Calculated properties

Q: What does HSE06 at r2SCAN's lattice give for an interstitial H atom complexed with the Si vacancy in 4H-SiC [P63mc] (4H polytype, charge -1, C3v symmetry, local vibrational mode: the 3rd highest of 3, mostly of atoms other than the defect's H, in a phonon gap) (remark: its lab check passed, but had no case like this; the ground state's spin is unsure)?
A: The harmonic wavenumber is 660 cm-1.

Q: What does LC-ωPBE-D3(BJ)/SMD//B3LYP-D4 with no outer waters and a literature proton hydration energy give for the aqueous half-reaction [SnF3(OH)(H2O)2] + 2 e⁻ ⇌ [SnF3(OH)]²⁻ + 2 H2O (remark: the same calculation in ωB97M-V/SMD missed its lab check; the method's mean absolute error on like measurements is 0.44 V)?
A: The E⁰ vs. standard hydrogen electrode is -0.44 V.

Q: What does RPBE//rev-vdW-DF2 give for *H2O → *OH + *H on CH2CHCH2*-precovered Mo(110), 2.7 CH2CHCH2* nm⁻² (1.12 nm² cell) (remark: any barrier to entering the layer is left out)?
A: The energy of the activated complex relative to the reactant in the gas phase is 0.31 eV.

Task: estimate the DFT (r2SCAN) result for a Re substitutional on Si in beta-Si3N4 (net spin 1 μB at charge -2 and 0 μB at charge -3) (remark: one charge is never the lowest (negative U); such values missed their lab check).
Answer: PL band width W(0 K) for electron capture by the -2 state 0.51 eV and spectral width of the emission at T = 0 K (h⁺ capture, initial q = -3) 0.51 eV